[r2SCAN+rVV10] shorted metal-ferroelectric-metal structure of Pca2_1 Hf₀.₅Zr₀.₅O₂(001) with Mo(110) as top and bottom electrodes, 8 cation planes thick, ordered alloy, bcc Mo strained to fit the film, abrupt single-domain model, polarization counted from cubic fluorite, with Al in place of all the outermost cations and 1/2 O removed for each outermost cation at its top interface, polarized away from the top interface, at the interface that the polarization points toward (remark: not checked against measurements; the film reconstructed here): density of atomic contacts across the interface between film-side O and electrode-side Mo = 12.6 per nm², d_min(O_film–Mo_electrode) = 2.08 Å, mean contact distance between the film's oxygen and the electrode's molybdenum atoms = 2.18 Å, density of atomic contacts across the interface between film-side Zr and electrode-side Mo = 13.9 per nm², d_min(Zr_film–Mo_electrode) = 2.80 Å, mean contact distance between the film's zirconium and the electrode's molybdenum atoms = 3.19 Å
[r2SCAN+rVV10] zero-bias junction of FE ZrO₂(001) (Pca2_1) with Mo-terminated MoN(0001) on both sides, 8 cation planes thick, NiAs-type MoN strained to fit the film, abrupt single-domain model, polarization counted from cubic fluorite, at the interface that the polarization points away from (remark: not checked against measurements; the electrode is strained by up to 7.6%): density of atomic contacts across the interface between film-side O and electrode-side Mo = 22.5 per nm², d_min(O_film–Mo_electrode) = 2.15 Å, mean contact distance between the film's oxygen and the electrode's molybdenum atoms = 2.20 Å, density of atomic contacts across the interface between film-side Zr and electrode-side Mo = 22.5 per nm², d_min(Zr_film–Mo_electrode) = 2.96 Å, mean contact distance between the film's zirconium and the electrode's molybdenum atoms = 3.44 Å
[r2SCAN+rVV10] a shorted capacitor of polar (Pca21) ZrO2 (001) between Mo(110) electrodes, 6 cation planes thick, bcc Mo strained to fit the film, abrupt single-domain model, polarization counted from cubic fluorite, at the interface that the polarization points away from (remark: not checked against measurements): density of atomic contacts across the interface between film-side O and electrode-side Mo = 18.8 per nm², d_min(O_film–Mo_electrode) = 2.06 Å, mean contact distance between the film's oxygen and the electrode's molybdenum atoms = 2.18 Å, density of atomic contacts across the interface between film-side Zr and electrode-side Mo = 26.3 per nm², d_min(Zr_film–Mo_electrode) = 2.94 Å, mean contact distance between the film's zirconium and the electrode's molybdenum atoms = 3.42 Å